Computed values

r2SCAN+rVV10 with HSE06 band edges gives tetragonal ZnSiAs2(110)/cubic KBr(100) a valence band offset ΔE_v (positive if lower in KBr) of 2.29 eV and a conduction band offset ΔE_c (positive if lower in KBr) of -1.53 eV.

r2SCAN+rVV10 with HSE06 band edges predicts that monoclinic InGa3N4(010) [wurtzite (11-20)]/cubic AlP(110), fit 2 has a valence band offset ΔE_v (positive if lower in AlP) of -0.847 eV and a conduction band offset ΔE_c (positive if lower in AlP) of -0.924 eV.

r2SCAN+rVV10 with HSE06 band edges predicts that trigonal Te(10-10)/trigonal TiS2(0001) has a valence band offset ΔE_v (positive if lower in TiS2) of 0.493 eV and a conduction band offset ΔE_c (positive if lower in TiS2) of 0.290 eV.

r2SCAN+rVV10 with HSE06 band edges gives R-3m CuGaO2(01-12) on Fd-3m Si(100) a valence band offset ΔE_v (positive if lower in Si) of -1.10 eV and a conduction band offset ΔE_c (positive if lower in Si) of 0.224 eV.

r2SCAN+rVV10 with HSE06 band edges gives orthorhombic LaAsTe(101)/cubic ZnTe(100) a valence band offset ΔE_v (positive if lower in ZnTe) of 0.00879 eV and a conduction band offset ΔE_c (positive if lower in ZnTe) of -1.57 eV.

r2SCAN+rVV10 with HSE06 band edges gives Pm-3m KMgH3(110) on F-43m TbNiSb(110) (remark: 4f levels left out) a valence band offset ΔE_v (positive if lower in TbNiSb) of -2.72 eV and a conduction band offset ΔE_c (positive if lower in TbNiSb) of 0.448 eV.

r2SCAN+rVV10 with HSE06 band edges gives P4mm PbTiO3(100) on F-43m BeSe(110) a valence band offset ΔE_v (positive if lower in BeSe) of -1.26 eV and a conduction band offset ΔE_c (positive if lower in BeSe) of -1.74 eV.

r2SCAN+rVV10 with HSE06 band edges predicts that I4/mmm Ba2ZrO4(001) on I-42d CdSiAs2(101) has a valence band offset ΔE_v (positive if lower in CdSiAs2) of -1.01 eV and a conduction band offset ΔE_c (positive if lower in CdSiAs2) of 2.14 eV.

r2SCAN+rVV10 with HSE06 band edges predicts that cubic Sc4C3(100)/orthorhombic Ag2BaSnSe4(001) has a valence band offset ΔE_v (positive if lower in Ag2BaSnSe4) of 1.02 eV and a conduction band offset ΔE_c (positive if lower in Ag2BaSnSe4) of 1.11 eV.

r2SCAN+rVV10 with HSE06 band edges gives trigonal MgAl2C2(10-11)/orthorhombic Sr2Ge(001) a valence band offset ΔE_v (positive if lower in Sr2Ge) of -0.541 eV and a conduction band offset ΔE_c (positive if lower in Sr2Ge) of 1.20 eV.

r2SCAN+rVV10 with HSE06 band edges predicts that tetragonal Ba3In2O6(001)/cubic InP(100) has a valence band offset ΔE_v (positive if lower in InP) of -1.60 eV and a conduction band offset ΔE_c (positive if lower in InP) of -0.870 eV.

r2SCAN+rVV10 with HSE06 band edges gives orthorhombic BaI2(100)/hexagonal ZnO(11-20) a valence band offset ΔE_v (positive if lower in ZnO) of 0.602 eV and a conduction band offset ΔE_c (positive if lower in ZnO) of 1.98 eV.